Q: What does DFT (PBEsol) give for PuSi (No. 221)?
A: The density of states within about 0.2 eV of the Fermi energy is 2.664 states/eV per atom, the average electron speed at the Fermi level is 1.612 10⁵ m/s, the degree of spin polarisation around E_F is 82.44 %, the highest spin moment of any atom is 4.765 Bohr magnetons and the ΔE relative to Pnma is 124.0 meV/atom.

Q: What does WC give for Ga5Bi2AsSb2 (I-4m2)?
A: The density of states within about 0.2 eV of the Fermi energy is 0.054 states/eV per atom.

Task: estimate the HSEsol result for In3Pd2Y3 (No. 189) (-0.8% (0001) biaxial strain).
Answer: density of states within about 0.2 eV of the Fermi energy 0.486 states/eV per atom, strain-induced change in total energy 0.979 meV/atom and mean in-plane normal stress in the tension-positive convention -1.117 GPa

Task: estimate the hybrid DFT (HSE06) result for Ru5W2 (No. 166) (+1.2% (0001) biaxial strain).
Answer: density of states within about 0.2 eV of the Fermi energy 0.822 states/eV per atom, strain-induced change in total energy 7.063 meV/atom and mean in-plane normal stress in the tension-positive convention 6.875 GPa

Task: estimate the DFT (LDA) result for RuCr3Mn2Ta2 (No. 47) (remark: doubtful).
Answer: density of states within about 0.2 eV of the Fermi energy 0.875 states/eV per atom, degree of spin polarisation around E_F 33.02 % and highest spin moment of any atom 2.553 Bohr magnetons

Q: What does hybrid DFT (HSE06) give for C11b NbSi2 (shear strain of +2.25% between the [100] and [001] directions)?
A: The density of states within about 0.2 eV of the Fermi energy is 0.238 states/eV per atom and the average electron speed at the Fermi level is 8.748 10⁵ m/s.

Q: What does DFT (PBEsol) give for Nb6Re (R-3)?
A: The density of states within about 0.2 eV of the Fermi energy is 0.945 states/eV per atom.

Task: estimate the rev-vdW-DF2 result for InCuSb (No. 107).
Answer: density of states within about 0.2 eV of the Fermi energy 0.433 states/eV per atom

Task: estimate the DFT (r2SCAN) result for NiAu6Fe2 (No. 12).
Answer: density of states within about 0.2 eV of the Fermi energy 0.469 states/eV per atom, degree of spin polarisation around E_F -41.17 % and highest spin moment of any atom 3.477 Bohr magnetons

Q: What does DFT (LDA) give for Cr2TaNbC4 (P2/m)?
A: The density of states within about 0.2 eV of the Fermi energy is 0.737 states/eV per atom, the degree of spin polarisation around E_F is 37.05 % and the highest spin moment of any atom is 1.591 Bohr magnetons.

Q: What does DFT (PBEsol) give for AuGe4 (No. 68) (+2.4% (010) biaxial strain)?
A: The density of states within about 0.2 eV of the Fermi energy is 0.360 states/eV per atom, the strain-induced change in total energy is 5.650 meV/atom and the mean in-plane normal stress in the tension-positive convention is 1.700 GPa.

Q: What does DFT (PBEsol) give for NbAg (P4/nmm)?
A: The density of states within about 0.2 eV of the Fermi energy is 0.806 states/eV per atom, the average electron speed at the Fermi level is 3.878 10⁵ m/s, the G_VRH is 50.69 GPa, the isotropic Young's modulus in the Voigt–Reuss–Hill (VRH) scheme is 136.8 GPa, the elastic modulus C11 is 190.1 GPa and the elastic modulus C12 is 165.2 GPa.

Task: estimate the DFT (PBEsol) result for Sc2In2C (R-3m).
Answer: density of states within about 0.2 eV of the Fermi energy 0.584 states/eV per atom

Task: estimate the hybrid DFT (HSE06) result for Cu3Pt (No. 25).
Answer: density of states within about 0.2 eV of the Fermi energy 0.222 states/eV per atom and average electron speed at the Fermi level 10.14 10⁵ m/s

Q: What does MS-B86bl give for AlPtTi (No. 194)?
A: The density of states within about 0.2 eV of the Fermi energy is 0.664 states/eV per atom.

Task: estimate the MS0 result for Zr4N5 (No. 87) (+1.6% (001) biaxial strain, out-of-plane dimension fixed).
Answer: density of states within about 0.2 eV of the Fermi energy 0.208 states/eV per atom